According to ωB97M-V//ωB97X-D3(BJ), gaseous CH3C(CH2)C(CH2)2 (remark: not checked against measurements) has an adiabatic electron affinity (AEA) of 0.65 eV.

According to ωB97M-V//ωB97X-D3(BJ), gaseous CH3NC(CH3)NH (remark: not checked against measurements) has an adiabatic electron affinity (AEA) of 1.89 eV.

At the r2SCAN-D4//ωB97X-D3(BJ) level, gaseous RuBr4 (name: ruthenium tetrabromide) (remark: not checked against measurements; a ground state's spin is unsure) shows an adiabatic electron affinity (AEA) of 3.76 eV and a vertical detachment energy (VDE) of the anion of 4.01 eV.

At the PBE0-D3(BJ)//ωB97X-D3(BJ) level, gaseous 2-C5F8 (name: octafluoro-2-pentyne) (remark: this method's mean absolute error is over its lab check's limit) shows an adiabatic electron affinity (AEA) of 1.12 eV.

According to r2SCAN-D4//ωB97X-D3(BJ), gaseous AlH(NMe2)2 (name: bis(dimethylamido)hydridoaluminium) (remark: not checked against measurements; the ion is at best metastable) has an adiabatic electron affinity (AEA) of 0.02 eV and a vertical detachment energy (VDE) of the anion of 0.89 eV.

At the PBE0-D3(BJ)//ωB97X-D3(BJ) level, gaseous WF4(OH) (name: tetrafluoro(hydroxo)tungsten) (remark: not checked against measurements; a ground state's spin is unsure) shows an adiabatic electron affinity (AEA) of 1.77 eV and a vertical detachment energy (VDE) of the anion of 2.54 eV.

At the B2GP-PLYP-D3(BJ)//ωB97X-D3(BJ) level, gaseous TiF3(NH3) (name: amminetrifluorotitanium) (remark: not checked against measurements; a ground state's spin is unsure) shows an adiabatic electron affinity (optimised anion fragmented but still loosely held together) of 0.04 eV and a VDE of the anion (dissociated into weakly bound fragments) of 1.34 eV.

At the r2SCAN-D4//ωB97X-D3(BJ) level, gaseous GaH2(NH2) (name: amidodihydridogallium) (remark: not checked against measurements; the ion is at best metastable) shows an adiabatic electron affinity (AEA) of -0.02 eV and a vertical detachment energy (VDE) of the anion of 0.68 eV.

At the B2GP-PLYP-D3(BJ)//ωB97X-D3(BJ) level, gaseous TaH2Cl (name: chlorodihydridotantalum) (remark: not checked against measurements; a ground state's spin is unsure) shows an adiabatic electron affinity (AEA) of 0.95 eV and a vertical detachment energy (VDE) of the anion of 1.22 eV.

According to r2SCAN-D4//ωB97X-D3(BJ), gaseous CH3Br (name: bromomethane) (remark: not checked against measurements) has an adiabatic electron affinity (optimised anion fragmented but still loosely held together) of 0.64 eV and a VDE of the anion (dissociated into weakly bound fragments) of 3.47 eV.

At the r2SCAN-D4//ωB97X-D3(BJ) level, gaseous LuCl (name: lutetium monochloride) (remark: not checked against measurements; includes a large, rough spin-orbit shift; more diffuse functions might bind the anion more) shows an adiabatic electron affinity (AEA) of 0.56 eV and a vertical detachment energy (VDE) of the anion of 0.59 eV.

According to r2SCAN-D4//ωB97X-D3(BJ), gaseous SiHFClI (name: chlorofluoroiodosilane) (remark: not checked against measurements) has an adiabatic electron affinity (AEA) of 0.97 eV and a vertical detachment energy (VDE) of the anion of 2.63 eV.

According to B2GP-PLYP-D3(BJ)//ωB97X-D3(BJ), gaseous TaHCl2 (name: dichlorohydridotantalum) (remark: not checked against measurements; a ground state's spin is unsure) has an adiabatic electron affinity (AEA) of 1.01 eV and a vertical detachment energy (VDE) of the anion of 1.41 eV.

According to PBE0-D3(BJ)//ωB97X-D3(BJ), gaseous SiF2ClI (name: chlorodifluoroiodosilane) (remark: not checked against measurements) has an adiabatic electron affinity (AEA) of 1.09 eV and a vertical detachment energy (VDE) of the anion of 2.81 eV.

According to ωB97M-V//ωB97X-D3(BJ), gaseous Zr(OEt)4 (name: tetraethoxozirconium) (remark: not checked against measurements; the ion is at best metastable) has an adiabatic electron affinity (AEA) of -0.48 eV and a vertical detachment energy (VDE) of the anion of 0.99 eV.

According to CCSD(T)//ωB97X-D3(BJ), gaseous SnMe3F (name: fluorotrimethyltin) (remark: not checked against measurements; the ion is at best metastable; a dipole-bound anion wouldn't show in this basis) has an adiabatic electron affinity (AEA) of -0.23 eV.